Q: What does transition-state theory with Eckart tunneling on PBE0-D3(BJ)//ωB97X-D3(BJ) give for MoCl₄ + SiH₄ → MoH(SiH₃)Cl₄ (gas phase, oxidative addition) (remark: the same calculation in ωB97M-V missed its lab check on rates; part of the path wasn't followed, so the barrier may be higher; needs a change of spin, so may be far slower; may be far slower at low pressure; a path in another spin may be far faster)?
A: The base-10 logarithm of the bimolecular rate constant in cm³ molecule⁻¹ s⁻¹ for the singlet path at 100 °C in the high-pressure limit is -31.4, the base-10 logarithm of the bimolecular rate constant in cm³ molecule⁻¹ s⁻¹ for the singlet path at 200 °C in the high-pressure limit is -27.6, the base-10 logarithm of the bimolecular rate constant in cm³ molecule⁻¹ s⁻¹ for the singlet path at 300 °C in the high-pressure limit is -25.1 and the base-10 logarithm of the bimolecular rate constant in cm³ molecule⁻¹ s⁻¹ for the singlet path at 400 °C in the high-pressure limit is -23.3.

Task: estimate the transition-state theory with Eckart tunneling on CCSD(T)//ωB97X-D3(BJ) result for the gas-phase insertion pathway from SiH₂(CH₃)₂ + SiH₂ to CH₃SiH(CH₃)SiH₃ (remark: the same calculation in ωB97M-V missed its lab check on rates; in ωB97M-V at 300 °C it's limited by collisions, so only an upper bound; a lower saddle may exist; overstated, as the saddle lies below the reactants; may be far slower at low pressure).
Answer: log10(k∞/cm³ molecule⁻¹ s⁻¹) at 100 °C -9.3, log10(k∞/cm³ molecule⁻¹ s⁻¹) at 200 °C -9.3, log10(k∞/cm³ molecule⁻¹ s⁻¹) at 300 °C -9.4 and log10(k∞/cm³ molecule⁻¹ s⁻¹) at 400 °C -9.7

Q: What does transition-state theory with Eckart tunneling on PW6B95-D3(BJ)//ωB97X-D3(BJ) give for the gas-phase addition pathway from MoOCl₄ + BCl₃ to Mo(BCl₂O)Cl₅ (remark: not checked against measurements; may be far slower at low pressure)?
A: The log10(k∞/cm³ molecule⁻¹ s⁻¹) at 100 °C is -22.2, the log10(k∞/cm³ molecule⁻¹ s⁻¹) at 200 °C is -20.7, the log10(k∞/cm³ molecule⁻¹ s⁻¹) at 300 °C is -19.7 and the log10(k∞/cm³ molecule⁻¹ s⁻¹) at 400 °C is -18.9.

Q: What does transition-state theory with Eckart tunneling on PBE0-D3(BJ)//ωB97X-D3(BJ) give for the gas-phase ligand exchange Mo(CH2CHCH2)Cp(CO)2 + SiH2Cl2 → MoCpCl(CO)2 + SiH2ClCH2CHCH2 (remark: not checked against measurements; part of the path wasn't followed, so the barrier may be higher)?
A: The log10(k∞/cm³ molecule⁻¹ s⁻¹) at 100 °C is -35.9, the log10(k∞/cm³ molecule⁻¹ s⁻¹) at 200 °C is -31.6, the log10(k∞/cm³ molecule⁻¹ s⁻¹) at 300 °C is -28.7 and the log10(k∞/cm³ molecule⁻¹ s⁻¹) at 400 °C is -26.7.

Q: What does transition-state theory with Eckart tunneling on r²SCAN-D4//ωB97X-D3(BJ) give for the gas-phase reaction HfCpCl3 + Si(OCH3)(OSiH3)3 → Hf(OSi(OSiH3)3)Cl3 + cyclo[CH(CH3)CHCHCHCH] (second reactant: a molecular model of a methoxy group; surface modeled: silica) (remark: not checked against measurements; another of the model's groups binds in the highest saddle, which may lie too low)?
A: The log10(k∞/cm³ molecule⁻¹ s⁻¹) at 100 °C is -49.8, the log10(k∞/cm³ molecule⁻¹ s⁻¹) at 200 °C is -43.1, the log10(k∞/cm³ molecule⁻¹ s⁻¹) at 300 °C is -38.6 and the log10(k∞/cm³ molecule⁻¹ s⁻¹) at 400 °C is -35.4.

Task: estimate the transition-state theory with Eckart tunneling on CCSD(T)//ωB97X-D3(BJ) result for the gas-phase reaction CH3CH2OH + cyclo[OSiH2OSiH2OSiH2] → CH3CH2OSiH2OSiH2OSiH2OH (second reactant: a molecular model of a siloxane ring of three Si; surface modeled: silica) (remark: not checked against measurements).
Answer: log10(k∞/cm³ molecule⁻¹ s⁻¹) at 100 °C -27.1, log10(k∞/cm³ molecule⁻¹ s⁻¹) at 200 °C -24.4, log10(k∞/cm³ molecule⁻¹ s⁻¹) at 300 °C -22.7 and log10(k∞/cm³ molecule⁻¹ s⁻¹) at 400 °C -21.4

Task: estimate the transition-state theory with Eckart tunneling on ωB97M-V//ωB97X-D3(BJ) result for the gas-phase reaction HfCpCl3 + cyclo[CH2SiH2CH2SiH2] → Hf(CH2SiH2CH2SiH2(cyclo[CHCHCHCHCH]))Cl3 (second reactant: a molecular model of a carbosilane ring of two Si; surface modeled: a low-k organosilicate) (remark: not checked against measurements; another of the model's groups binds in the highest saddle, which may lie too low).
Answer: log10(k∞/cm³ molecule⁻¹ s⁻¹) at 100 °C -46.5, log10(k∞/cm³ molecule⁻¹ s⁻¹) at 200 °C -40.1, log10(k∞/cm³ molecule⁻¹ s⁻¹) at 300 °C -35.9 and log10(k∞/cm³ molecule⁻¹ s⁻¹) at 400 °C -32.9

Q: What does transition-state theory with Eckart tunneling on r²SCAN-D4//ωB97X-D3(BJ) give for the metathesis reaction GaF₃ + Si₂H₆ → GaHF₂ + SiH₃SiH₂F in the gas phase (remark: not checked against measurements; overstated, as the saddle lies below the reactants)?
A: The log10(k∞/cm³ molecule⁻¹ s⁻¹) at 100 °C is -13.8, the log10(k∞/cm³ molecule⁻¹ s⁻¹) at 200 °C is -13.8, the log10(k∞/cm³ molecule⁻¹ s⁻¹) at 300 °C is -13.8 and the log10(k∞/cm³ molecule⁻¹ s⁻¹) at 400 °C is -13.7.

Task: estimate the transition-state theory with Eckart tunneling on CCSD(T)//ωB97X-D3(BJ) result for the gas-phase silylation InCp + SiH4 → In(SiH3) + CpH (remark: not checked against measurements; its basis overbinds saddles with such heavy atoms, so the barrier is probably too low).
Answer: log10(k∞/cm³ molecule⁻¹ s⁻¹) at 100 °C -41.5, log10(k∞/cm³ molecule⁻¹ s⁻¹) at 200 °C -35.3, log10(k∞/cm³ molecule⁻¹ s⁻¹) at 300 °C -31.2 and log10(k∞/cm³ molecule⁻¹ s⁻¹) at 400 °C -28.3

Q: What does transition-state theory with Eckart tunneling on CCSD(T)//ωB97X-D3(BJ) give for the gas-phase reaction SiH₂I₂ + N₂H₄ → SiH₂INHNH₂ + HI (remark: the same calculation in ωB97M-V missed its lab check on rates; its basis overbinds saddles with such heavy atoms, so the barrier is probably too low)?
A: The log10(k∞/cm³ molecule⁻¹ s⁻¹) at 100 °C is -15.9, the log10(k∞/cm³ molecule⁻¹ s⁻¹) at 200 °C is -15.6, the log10(k∞/cm³ molecule⁻¹ s⁻¹) at 300 °C is -15.4 and the log10(k∞/cm³ molecule⁻¹ s⁻¹) at 400 °C is -15.2.

Q: What does transition-state theory with Eckart tunneling on r²SCAN-D4//ωB97X-D3(BJ) give for the gas-phase abstraction Rh(Me-amd)(CO)2 + H → Rh(CH3NC(CH3)NCH2)(CO)2 + H2 (Me-amd: N,N'-dimethylacetamidinate) (remark: not checked against measurements)?
A: The log10(k∞/cm³ molecule⁻¹ s⁻¹) at 100 °C is -9.1, the log10(k∞/cm³ molecule⁻¹ s⁻¹) at 200 °C is -9.4, the log10(k∞/cm³ molecule⁻¹ s⁻¹) at 300 °C is -9.6 and the log10(k∞/cm³ molecule⁻¹ s⁻¹) at 400 °C is -9.7.

Task: estimate the transition-state theory with Eckart tunneling on ωB97M-V//ωB97X-D3(BJ) result for the gas-phase ligand exchange SiHCl3 + Al(CH3)3 → SiHCl2CH3 + Al(CH3)2Cl (remark: not checked against measurements).
Answer: log10(k∞/cm³ molecule⁻¹ s⁻¹) at 100 °C -24.5, log10(k∞/cm³ molecule⁻¹ s⁻¹) at 200 °C -22.5, log10(k∞/cm³ molecule⁻¹ s⁻¹) at 300 °C -21.2 and log10(k∞/cm³ molecule⁻¹ s⁻¹) at 400 °C -20.2

Task: estimate the transition-state theory with Eckart tunneling on r²SCAN-D4//ωB97X-D3(BJ) result for the gas-phase reaction Al(CH3)3 + Si(OH)(OSiH3)3 → Al(CH3)2(OH) + Si(CH3)(OSiH3)3 (second reactant: a molecular model of a lone silanol; surface modeled: silica) (remark: not checked against measurements).
Answer: log10(k∞/cm³ molecule⁻¹ s⁻¹) at 100 °C -19.5, log10(k∞/cm³ molecule⁻¹ s⁻¹) at 200 °C -18.9, log10(k∞/cm³ molecule⁻¹ s⁻¹) at 300 °C -18.4 and log10(k∞/cm³ molecule⁻¹ s⁻¹) at 400 °C -18.1

Task: estimate the transition-state theory with Eckart tunneling on PW6B95-D3(BJ)//ωB97X-D3(BJ) result for the formation of [RhH(CH₃O)(acac)(CO)] by gas-phase oxidative addition of CH₃OH to [Rh(acac)(CO)] (acac: acetylacetonate) (remark: the same calculation in ωB97M-V missed its lab check on rates; may be far slower at low pressure).
Answer: log10(k∞/cm³ molecule⁻¹ s⁻¹) at 100 °C -17.4, log10(k∞/cm³ molecule⁻¹ s⁻¹) at 200 °C -16.9, log10(k∞/cm³ molecule⁻¹ s⁻¹) at 300 °C -16.5 and log10(k∞/cm³ molecule⁻¹ s⁻¹) at 400 °C -16.2

Task: estimate the transition-state theory with Eckart tunneling on ωB97M-V//ωB97X-D3(BJ) result for Mo(CO)₅ + CH₃CH₂I → Mo(C₂H₅)I(CO)₅ (gas phase, oxidative addition) (remark: this method missed its lab check on rates; may be far slower at low pressure; backside and radical paths weren't searched).
Answer: log10(k∞/cm³ molecule⁻¹ s⁻¹) at 100 °C -24.8, log10(k∞/cm³ molecule⁻¹ s⁻¹) at 200 °C -22.7, log10(k∞/cm³ molecule⁻¹ s⁻¹) at 300 °C -21.3 and log10(k∞/cm³ molecule⁻¹ s⁻¹) at 400 °C -20.3

Task: estimate the transition-state theory with Eckart tunneling on ωB97M-V//ωB97X-D3(BJ) result for the gas-phase reaction MoOF4 + Si(OOH)(OSiH3)3 → MoO(OOSi(OSiH3)3)F3 + HF (second reactant: a molecular model of a hydroperoxide; surface modeled: silica) (remark: not checked against measurements; another of the model's groups binds in the highest saddle, which may lie too low).
Answer: log10(k∞/cm³ molecule⁻¹ s⁻¹) at 100 °C -21.0, log10(k∞/cm³ molecule⁻¹ s⁻¹) at 200 °C -20.1, log10(k∞/cm³ molecule⁻¹ s⁻¹) at 300 °C -19.6 and log10(k∞/cm³ molecule⁻¹ s⁻¹) at 400 °C -19.1

Q: What does transition-state theory with Eckart tunneling on PW6B95-D3(BJ)//ωB97X-D3(BJ) (ωB97X-V for some structures) give for the gas-phase protolysis MoF6 + HCOOH → Mo(HCOO)F5 + HF (remark: the same calculation in ωB97M-V missed its lab check on rates)?
A: The log10(k∞/cm³ molecule⁻¹ s⁻¹) at 100 °C is -20.1, the log10(k∞/cm³ molecule⁻¹ s⁻¹) at 200 °C is -18.8, the log10(k∞/cm³ molecule⁻¹ s⁻¹) at 300 °C is -17.9 and the log10(k∞/cm³ molecule⁻¹ s⁻¹) at 400 °C is -17.2.

Q: What does transition-state theory with Eckart tunneling on CCSD(T)//ωB97X-D3(BJ) give for the homogeneous gas reaction SiH₃N(CH₃)₂ + CH₃ → SiH₃N(CH₂)(CH₃) + CH₄ (abstraction route) (remark: this method's rates of abstraction were about tenfold off measurements)?
A: The log10(k∞/cm³ molecule⁻¹ s⁻¹) at 100 °C is -18.0, the log10(k∞/cm³ molecule⁻¹ s⁻¹) at 200 °C is -17.0, the log10(k∞/cm³ molecule⁻¹ s⁻¹) at 300 °C is -16.3 and the log10(k∞/cm³ molecule⁻¹ s⁻¹) at 400 °C is -15.8.

Q: What does transition-state theory with Eckart tunneling on PW6B95-D3(BJ)//ωB97X-D3(BJ) give for the gas-phase protolysis NiCp2 + N2H4 → Ni(NH2NH)Cp + CpH (remark: the same calculation in ωB97M-V missed its lab check on rates; needs a change of spin, so may be far slower)?
A: The log10 of the high-pressure-limit rate constant (cm³ molecule⁻¹ s⁻¹) for the triplet pathway at 100 °C is -33.2, the log10 of the high-pressure-limit rate constant (cm³ molecule⁻¹ s⁻¹) for the triplet pathway at 200 °C is -29.0, the log10 of the high-pressure-limit rate constant (cm³ molecule⁻¹ s⁻¹) for the triplet pathway at 300 °C is -26.3 and the log10 of the high-pressure-limit rate constant (cm³ molecule⁻¹ s⁻¹) for the triplet pathway at 400 °C is -24.3.

Task: estimate the transition-state theory with Eckart tunneling on PW6B95-D3(BJ)//ωB97X-D3(BJ) result for the gas-phase protolysis Rh(C2H4)2Cp + HI → Rh(C2H4)2I + CpH (remark: the same calculation in ωB97M-V missed its lab check on rates).
Answer: log10(k∞/cm³ molecule⁻¹ s⁻¹) at 100 °C -23.1, log10(k∞/cm³ molecule⁻¹ s⁻¹) at 200 °C -21.2, log10(k∞/cm³ molecule⁻¹ s⁻¹) at 300 °C -19.9 and log10(k∞/cm³ molecule⁻¹ s⁻¹) at 400 °C -19.0

Q: What does transition-state theory with Eckart tunneling on PW6B95-D3(BJ)//ωB97X-D3(BJ) give for the gas-phase insertion Si(CH3)3(N(CH3)2) + SiF2 → CH3N(CH3)Si(CH3)2SiF2CH3 (remark: the same calculation in ωB97M-V missed its lab check on rates; may be far slower at low pressure)?
A: The log10(k∞/cm³ molecule⁻¹ s⁻¹) at 100 °C is -31.1, the log10(k∞/cm³ molecule⁻¹ s⁻¹) at 200 °C is -27.9, the log10(k∞/cm³ molecule⁻¹ s⁻¹) at 300 °C is -25.8 and the log10(k∞/cm³ molecule⁻¹ s⁻¹) at 400 °C is -24.3.

Q: What does transition-state theory with Eckart tunneling on PW6B95-D3(BJ)//ωB97X-D3(BJ) give for the gas-phase reaction HN(CH3)2 + Si(NH2)(OSiH3)3 → NH3 + Si(OSiH3)3(N(CH3)2) (second reactant: a molecular model of an amino group on oxide; surface modeled: silicon oxynitride) (remark: not checked against measurements; part of the path wasn't followed, so the barrier may be higher)?
A: The log10(k∞/cm³ molecule⁻¹ s⁻¹) at 100 °C is -29.3, the log10(k∞/cm³ molecule⁻¹ s⁻¹) at 200 °C is -26.8, the log10(k∞/cm³ molecule⁻¹ s⁻¹) at 300 °C is -25.0 and the log10(k∞/cm³ molecule⁻¹ s⁻¹) at 400 °C is -23.7.

Task: estimate the transition-state theory with Eckart tunneling on ωB97M-V//ωB97X-D3(BJ) result for the gas-phase oxidative addition Rh(C2H4)2(acac) + HCl → RhH(C2H4)2(acac)Cl (acac: acetylacetonate) (remark: this method missed its lab check on rates; may be far slower at low pressure).
Answer: log10(k∞/cm³ molecule⁻¹ s⁻¹) at 100 °C -22.3, log10(k∞/cm³ molecule⁻¹ s⁻¹) at 200 °C -20.4, log10(k∞/cm³ molecule⁻¹ s⁻¹) at 300 °C -19.0 and log10(k∞/cm³ molecule⁻¹ s⁻¹) at 400 °C -18.1

Q: What does transition-state theory with Eckart tunneling on CCSD(T)//ωB97X-D3(BJ) give for the gas-phase protolysis MoCl4 + HI → MoCl3I + HCl (remark: the same calculation in ωB97M-V missed its lab check on rates; its basis overbinds saddles with such heavy atoms, so the barrier is probably too low)?
A: The log10(k∞/cm³ molecule⁻¹ s⁻¹) at 100 °C is -19.9, the log10(k∞/cm³ molecule⁻¹ s⁻¹) at 200 °C is -18.3, the log10(k∞/cm³ molecule⁻¹ s⁻¹) at 300 °C is -17.3 and the log10(k∞/cm³ molecule⁻¹ s⁻¹) at 400 °C is -16.5.

Task: estimate the transition-state theory with Eckart tunneling on ωB97M-V//ωB97X-D3(BJ) result for the gas-phase reaction SiH₂I₂ + CH₃OH → SiH₂IOCH₃ + HI (remark: this method missed its lab check on rates; a lower saddle may exist).
Answer: log10(k∞/cm³ molecule⁻¹ s⁻¹) at 100 °C -21.3, log10(k∞/cm³ molecule⁻¹ s⁻¹) at 200 °C -19.9, log10(k∞/cm³ molecule⁻¹ s⁻¹) at 300 °C -18.9 and log10(k∞/cm³ molecule⁻¹ s⁻¹) at 400 °C -18.2

Q: What does transition-state theory with Eckart tunneling on ωB97M-V//ωB97X-D3(BJ) give for the gas-phase ligand exchange AlF3 + SiH2Cl2 → AlClF2 + SiH2ClF (remark: not checked against measurements; overstated, as the saddle lies below the reactants)?
A: The log10(k∞/cm³ molecule⁻¹ s⁻¹) at 100 °C is -12.1, the log10(k∞/cm³ molecule⁻¹ s⁻¹) at 200 °C is -12.5, the log10(k∞/cm³ molecule⁻¹ s⁻¹) at 300 °C is -12.8 and the log10(k∞/cm³ molecule⁻¹ s⁻¹) at 400 °C is -12.9.

Task: estimate the transition-state theory with Eckart tunneling on CCSD(T)//ωB97X-D3(BJ) result for the gas-phase protolysis MoO2Cl2 + (CH3)2NNH2 → MoO2(CH3N(CH3)NH)Cl + HCl (remark: the same calculation in ωB97M-V missed its lab check on rates; its basis overbinds saddles with such heavy atoms, so the barrier is probably too low).
Answer: log10(k∞/cm³ molecule⁻¹ s⁻¹) at 100 °C -17.0, log10(k∞/cm³ molecule⁻¹ s⁻¹) at 200 °C -16.7, log10(k∞/cm³ molecule⁻¹ s⁻¹) at 300 °C -16.5 and log10(k∞/cm³ molecule⁻¹ s⁻¹) at 400 °C -16.3

Task: estimate the transition-state theory with Eckart tunneling on r²SCAN-D4//ωB97X-D3(BJ) result for the gas-phase reaction MoO2Br2 + SiCl(OSiH3)3 → MoO(OSi(OSiH3)3)Br2Cl (second reactant: a molecular model of a chloride; surface modeled: silica) (remark: not checked against measurements; another of the model's groups binds in the highest saddle, which may lie too low).
Answer: log10(k∞/cm³ molecule⁻¹ s⁻¹) at 100 °C -28.5, log10(k∞/cm³ molecule⁻¹ s⁻¹) at 200 °C -26.3, log10(k∞/cm³ molecule⁻¹ s⁻¹) at 300 °C -24.8 and log10(k∞/cm³ molecule⁻¹ s⁻¹) at 400 °C -23.7

Q: What does transition-state theory with Eckart tunneling on ωB97M-V//ωB97X-D3(BJ) give for the gas-phase reaction SiH₃N(CH₃)₂ + HCOOH → SiH₃OCHO + HN(CH₃)₂ (remark: this method missed its lab check on rates; overstated, as the saddle lies below the reactants)?
A: The log10(k∞/cm³ molecule⁻¹ s⁻¹) at 100 °C is -11.7, the log10(k∞/cm³ molecule⁻¹ s⁻¹) at 200 °C is -12.4, the log10(k∞/cm³ molecule⁻¹ s⁻¹) at 300 °C is -12.8 and the log10(k∞/cm³ molecule⁻¹ s⁻¹) at 400 °C is -13.1.

Q: What does transition-state theory with Eckart tunneling on PW6B95-D3(BJ)//ωB97X-D3(BJ) give for the gas-phase conversion of TiF₄ to Ti(SiH₃)F₃ via silylation by SiH₄ with release of HF (remark: not checked against measurements)?
A: The log10(k∞/cm³ molecule⁻¹ s⁻¹) at 100 °C is -41.1, the log10(k∞/cm³ molecule⁻¹ s⁻¹) at 200 °C is -35.0, the log10(k∞/cm³ molecule⁻¹ s⁻¹) at 300 °C is -30.9 and the log10(k∞/cm³ molecule⁻¹ s⁻¹) at 400 °C is -28.1.

Q: What does transition-state theory with Eckart tunneling on r²SCAN-D4//ωB97X-D3(BJ) give for the gas-phase ligand exchange ZrF4 + SiH2Cl2 → ZrClF3 + SiH2ClF (remark: not checked against measurements)?
A: The log10(k∞/cm³ molecule⁻¹ s⁻¹) at 100 °C is -18.7, the log10(k∞/cm³ molecule⁻¹ s⁻¹) at 200 °C is -17.7, the log10(k∞/cm³ molecule⁻¹ s⁻¹) at 300 °C is -17.1 and the log10(k∞/cm³ molecule⁻¹ s⁻¹) at 400 °C is -16.6.

Task: estimate the transition-state theory with Eckart tunneling on PBE0-D3(BJ)//ωB97X-D3(BJ) result for the gas-phase ligand exchange Ru(Me-amd)2(CO)2 + Si2H6 → RuH(Me-amd)(CO)2 + CH3NC(CH3)N(CH3)SiH2SiH3 (Me-amd: N,N'-dimethylacetamidinate) (remark: not checked against measurements).
Answer: log10(k∞/cm³ molecule⁻¹ s⁻¹) at 100 °C -27.2, log10(k∞/cm³ molecule⁻¹ s⁻¹) at 200 °C -24.9, log10(k∞/cm³ molecule⁻¹ s⁻¹) at 300 °C -23.4 and log10(k∞/cm³ molecule⁻¹ s⁻¹) at 400 °C -22.3